{"compound": "amorphous SiO2 with an areal OH density of 4.1 groups/nm²", "system": "reaction O-H* + Si2Cl6 → O-Si(SiCl3)Cl2* + HCl (first ligand exchange; SiCl3 = trichlorosilyl), surface cell area 1.45 nm²", "method": "ωB97M-V//r2SCAN+rVV10 with a CCSD(T) cluster correction", "remark": "not checked against measurements; one patch of a glass that a learned potential made", "binding energy before reaction (negative if bound) [eV]": -0.81, "net reaction energy including product desorption, from separated reactants to separated products [eV]": -0.68, "reaction energy from separated reactants to adsorbed products, before desorption [eV]": -1.00, "desorption energy of the gaseous product [eV]": 0.32}
{"compound": "Si(001)-(2×1) with SB steps having rebonded edges and H passivation away from the reaction site", "system": "reaction Si3H8(g) → SiH(SiH3)2* + H* (dissociative adsorption) at the two atoms of the upper terrace's last dimer (bare Si and bare Si), surface cell area 4.73 nm²", "method": "HSE06-D3(BJ)//r2SCAN+rVV10", "remark": "not checked against measurements", "binding energy before reaction (negative if bound) [eV]": -0.70, "reaction energy relative to the separated reactants [eV]": -2.72}
{"compound": "β-Si3N4(10-10) with NH2 and NH coverages of 4.5 and 4.5 nm⁻²", "system": "etch step (*N)3Si(NH2) + HF(g) → (*N)3SiF + NH3(g) (HF replacing NH2), 1.32 nm² supercell", "method": "HSE06-D3(BJ)//r2SCAN+rVV10 with a ωB97M-V cluster correction", "remark": "not checked against measurements", "binding energy of the reactant to the surface (negative if bound) [eV]": -0.76, "reaction energy ΔE_r (free reactants → free products) [eV]": -0.97, "reaction energy from separated reactants to adsorbed products [eV]": -1.38, "desorption energy of the gas-phase product [eV]": 0.42}
{"compound": "fluorinated (010)-oriented beta-phase Ga2O3, fluorine areal density 11.6×10¹⁴ cm⁻²", "system": "ligand transfer F* + TiCl4 → Cl* + TiFCl3, which hands Cl to a top Ga atom (originally bonded to 3 F and 2 O), surface unit cell of 1.37 nm²", "method": "ωB97M-V//r2SCAN+rVV10", "remark": "not checked against measurements; the surface is metastable, as it has a lower form", "initial-state adsorption energy E_ads (negative values indicate binding) [eV]": -1.44, "reaction energy ΔE = E(separated products) − E(separated reactants) [eV]": -0.63, "reaction energy from the separated reactants to the adsorbed products, before desorption [eV]": -1.89, "product desorption energy [eV]": 1.27}
{"compound": "bare MgO(100) slab", "system": "etch step Br2(g) → Br (on 1 Mg) + Br (on 1 O) (Br2 breaking its Br-Br bond), 1.41 nm² supercell", "method": "r2SCAN+rVV10", "remark": "not checked against measurements", "binding energy of the reactant to the surface (negative if bound) [eV]": -0.89}
{"compound": "Si0.5Ge0.5(100), with OH on each dimer's Si and H on its Ge, on alternate sides of the row", "system": "reaction O-H* + SiMe3(NMe2) → O-SiMe3* + HNMe2 (first ligand exchange), surface cell area 1.22 nm²", "method": "ωB97M-V//r2SCAN+rVV10", "remark": "not checked against measurements; one random arrangement of the alloy", "binding energy before reaction (negative if bound) [eV]": -0.79, "net reaction energy including product desorption, from separated reactants to separated products [eV]": -1.04, "reaction energy at the most stable site found, from separated reactants to separated products [eV]": -1.13, "reaction energy from separated reactants to adsorbed products, before desorption [eV]": -1.38, "desorption energy of the gaseous product [eV]": 0.34}
{"compound": "hydrogen-covered germanium (001) 2×1 surface", "system": "reaction Ge2H6(g) + H* → GeH3* + GeH4(g) (exchange with a surface group; the molecule's Ge atom gives one of its own H atoms to the leaving group, and takes the surface's) at a surface Ge atom, surface cell area 2.56 nm²", "method": "rev-vdW-DF2//r2SCAN+rVV10", "remark": "not checked against measurements", "binding energy before reaction (negative if bound) [eV]": -0.33, "net reaction energy including product desorption, from separated reactants to separated products [eV]": -0.30, "reaction energy from separated reactants to adsorbed products, before desorption [eV]": -0.50, "desorption energy of the gaseous product [eV]": 0.20}
{"compound": "hydroxylated alpha-Al2O3 (0001) surface with 15.3 bridging OH groups per square nanometre", "system": "reaction O-SiMe3* + Al2Me6 → O-Al2Me5* + SiMe4 (inhibitor's displacement; following O-H* + SiMe3(NMe2) → O-SiMe3* + HNMe2; the grafted Si is bonded to one O of the surface), surface cell area 1.37 nm²", "method": "ωB97M-V//r2SCAN+rVV10", "remark": "not checked against measurements", "binding energy before reaction (negative if bound) [eV]": -0.82, "reaction energy at the most stable site found, from separated reactants to separated products [eV]": -1.06}
{"compound": "Cl-passivated Si0.75Ge0.25(001)-(2×1) strained to the Si lattice constant (−1.0%)", "system": "reaction H(g) + Cl* → HCl(g) (abstraction by a radical) at a surface Si atom, surface cell area 2.36 nm²", "method": "HSE06-D3(BJ)//r2SCAN+rVV10 with a CCSD(T) cluster correction", "remark": "not checked against measurements; one random arrangement of the alloy", "binding energy before reaction (negative if bound) [eV]": -0.02, "net reaction energy including product desorption, from separated reactants to separated products [eV]": -0.36, "reaction energy from separated reactants to adsorbed products, before desorption [eV]": -0.61, "desorption energy of the gaseous product [eV]": 0.25}
{"compound": "fluorinated bixbyite Y2O3(111), with 3.1 F per nm²", "system": "ligand transfer F* + SiCl2(CH3)2 → Cl* + SiFCl(CH3)2, which hands Cl to a top Y atom (originally bonded to 3 O and 3 F), 1.94 nm² cell", "method": "HSE06-D3(BJ)//r2SCAN+rVV10", "remark": "not checked against measurements", "initial-state adsorption energy E_ads (negative values indicate binding) [eV]": -0.96, "reaction energy ΔE = E(separated products) − E(separated reactants) [eV]": -0.55, "reaction energy from the separated reactants to the adsorbed products, before desorption [eV]": -1.49, "product desorption energy [eV]": 0.94}
{"compound": "clean InAs(111)B-(2×2) surface", "system": "reaction H2S(g) → SH* + H* (dissociative adsorption) at two atoms of one trimer (bare As and bare As), surface cell area 1.92 nm²", "method": "r2SCAN+rVV10", "remark": "not checked against measurements", "binding energy before reaction (negative if bound) [eV]": -0.24}
{"compound": "bare monoclinic ZrO2(-111)", "system": "etch step *ZrBr + HBr(g) → *ZrBr-Br + H (on 1 O) (HBr splitting its H-Br bond; once the site has reacted with 1 HBr), 1.33 nm² cell", "method": "r2SCAN+rVV10", "remark": "not checked against measurements", "initial-state adsorption energy E_ads (negative values indicate binding) [eV]": -0.73}
{"compound": "amorphous Ta2O5 with an areal OH density of 4.7 groups/nm²", "system": "reaction O-Hf(C5H5)(NMe2)2* + H2O → O-Hf(C5H5)(NMe2)(OH)* + HNMe2 (co-reactant's ligand exchange; following O-H* + HfCp(NMe2)3 → O-Hf(C5H5)(NMe2)2* + HNMe2; the grafted Hf is bonded to one O of the surface), surface cell area 1.27 nm²", "method": "r2SCAN+rVV10", "remark": "not checked against measurements; one patch of a glass that a learned potential made", "binding energy before reaction (negative if bound) [eV]": -0.82, "reaction energy at the most stable site found, from separated reactants to separated products [eV]": -1.15}
{"compound": "clean a-InGaZnO4 slab", "system": "reaction AlMe3 → AlMe2* + Me* (dissociative adsorption), 1.16 nm² surface cell", "method": "r2SCAN+rVV10", "remark": "not checked against measurements; one patch of a glass that a learned potential made", "initial-state adsorption energy ΔE_ads (negative if energetically favourable) [eV]": -2.53, "reaction energy relative to the separated reactants [eV]": -3.40, "reaction energy (from the separated reactants to the product, at the best site found) [eV]": -4.03}
{"compound": "InF3(01-12) facet", "system": "ligand transfer F* + AlCl(CH3)2 → Cl* + AlF(CH3)2, which hands Cl to a top In atom (originally bonded to 6 F), surface unit cell of 1.17 nm²", "method": "ωB97M-V//r2SCAN+rVV10", "remark": "not checked against measurements", "initial-state adsorption energy E_ads (negative values indicate binding) [eV]": -2.10, "overall reaction energy for the lowest-energy surface structure found, separated reactants to separated products [eV]": -0.55}
{"compound": "bare copper (100) facet", "system": "etch step HCl(g) → Cl (on 4 Cu) + H (on 2 Cu) (HCl breaking its H-Cl bond), surface unit cell of 1.01 nm²", "method": "r2SCAN+rVV10", "remark": "not checked against measurements", "initial-state adsorption energy E_ads (negative values indicate binding) [eV]": -0.30, "reaction energy from the separated reactants to the product [eV]": -1.82}
{"compound": "bare Pd(111)", "system": "etch step SF6(g) → F (on 1 Pd) + F (on 3 Pd) + SF4 (on 1 Pd), where the SF4 is held only through its F, with no bond from its S to the surface (SF6 breaking its S-F bond), 1.05 nm² cell", "method": "RPBE//r2SCAN+rVV10", "remark": "not checked against measurements; its electronic state is in doubt", "initial-state adsorption energy E_ads (negative values indicate binding) [eV]": 0.23, "reaction energy from the separated reactants to the product [eV]": 0.15}
{"compound": "otherwise H-covered 4H-SiC(000-1) with bilayer steps", "system": "reaction SiHCl3(g) → SiHCl2* + Cl* (dissociative adsorption; SiHCl2 goes to the C atom and Cl to the Si atom) at an atom of a step's edge and a top atom bonded to it (bare Si and bare C), 2.62 nm² cell", "method": "r2SCAN+rVV10", "remark": "not checked against measurements", "binding energy before reaction (negative if bound) [eV]": -0.48, "reaction energy relative to the separated reactants [eV]": -3.38}
{"compound": "clean hexagonal La2O3(0001) surface", "system": "etch step HBr(g) → Br (on 2 La) + H (on 1 O) (HBr splitting its H-Br bond, starting over La and O), surface unit cell of 1.20 nm²", "method": "HSE06-D3(BJ)//r2SCAN+rVV10", "remark": "not checked against measurements", "initial-state adsorption energy E_ads (negative values indicate binding) [eV]": -0.39, "reaction energy from the separated reactants to the product [eV]": -2.33}
{"compound": "hydroxylated bixbyite In2O3(111) surface with a bridging OH density of 3.4 nm⁻²", "system": "reaction O-H* + MoO2Cl2 → O-MoO2Cl* + HCl (first ligand exchange), surface cell area 1.78 nm²", "method": "ωB97M-V//r2SCAN+rVV10", "remark": "not checked against measurements; a more strongly bound state lies off this path", "binding energy before reaction (negative if bound) [eV]": -1.92}
{"compound": "tetragonal SrTiO3(001) exposing a bare SrO surface plane", "system": "etch step CH3F(g) → CH3 (on 1 O) + F (on 2 Sr) (CH3F breaking its C-F bond), surface unit cell of 1.21 nm²", "method": "ωB97M-V//r2SCAN+rVV10", "remark": "not checked against measurements", "initial-state adsorption energy E_ads (negative values indicate binding) [eV]": -0.44, "reaction energy from the separated reactants to the product [eV]": -1.67}